Simulation summary

The Ga-O pair (Ga_Si–Oᵢ) in 4H-SiC (space group P6₃mc) (lowest-energy structure taken separately for each charge) was studied in DFT-HSE06 (remark: the pair may not be bound; not checked against measurements), where its transition level above valence band (0/-1) equals 1.54 eV, its pressure coefficient of the transition level's height above the valence band (0/-1) equals 1 meV/GPa and its pressure coefficient of the transition level's depth below the conduction band (0/-1) equals 2 meV/GPa.
Mo substituting for Ga (MoGa) in cubic AlGa₃P₄ (space group P4̄3m) (alloy with ordered site occupancies) was studied in DD-RSH-CAM (remark: less sure for a partly filled d or f shell), where its transition level above valence band (+1/0) equals 1.18 eV, its transition level below conduction band (+1/0) equals 1.20 eV, its transition level above valence band (0/-1) equals 1.81 eV and its transition level below conduction band (0/-1) equals 0.57 eV.
Within DFT-HSE06, the Fe-Be pair (Fe_Ga–Beᵢ) in wurtzite GaN (space group P6₃mc) (lowest-energy structure taken separately for each charge) (remark: not checked against measurements) is found to have a transition level above valence band (+2/+1) of 1.19 eV, a pressure coefficient of the transition level's height above the valence band (+2/+1) of -5 meV/GPa and a pressure coefficient of the transition level's depth below the conduction band (+2/+1) of 43 meV/GPa.
Within G0W0@r²SCAN + r²SCAN relaxation energies, a P interstitial (Pᵢ) in rhombohedral AlLaO₃ (remark: a lower state may be missing; r2SCAN misplaces the host's 4f levels; the host's gap may be too narrow; not converged with the cell's size; not checked against measurements) is found to have a transition level above valence band (+3/+1) of 3.31 eV.
interstitial Ca in amorphous Si₂N₂O (most stable site in each amorphous cell, cell-averaged) was studied in PBEsol on r²SCAN geometries (remark: not checked against measurements; a learned potential made the glass; the guest binds to a flaw of the glass in some cells; a charge between them is left out, as it didn't stay on the guest), where its transition level above valence band (+2/0) equals 1.23 eV.
a single Rh impurity in carbon-doped silicon oxide (SiCOH) with 25% CH₂ bridging (most stable site in each amorphous cell, cell-averaged) was studied in PBEsol on r²SCAN geometries (remark: not checked against measurements; the glass is a bond-switching model; this method may prefer other sites), where its transition level above valence band (+2/+1) equals 0.10 eV and its transition level above valence band (+1/0) equals 1.49 eV.
Within DD-RSH-CAM, Se substituting for Sb (SeSb) in tetragonal AlGaSb₂ (space group P4̄m2) (alloy with ordered site occupancies) (remark: spin-orbit coupling matters here, and is left out; a less sure level; may be too deep; this method missed its lab check) is found to have a transition level above valence band (+1/0) of 1.09 eV and a transition level below conduction band (+1/0) of 0.07 eV.
Within DFT-HSE06, Mg on Al's site next to a vacancy of O in α-Al2O3 (space group R-3c) (net spin 0 μB at charge +1 and 1 μB at charge 0) is found to have a transition level above valence band (+1/0) of 3.92 eV and a transition level below conduction band (+1/0) of 4.19 eV.